formula; symmetry; theory; remark; total energy with respect to the body-centered cubic phase [meV per atom]
Li; Fm-3m; LDA; doubtful: it includes the strain energy of another functional's geometry; -6.01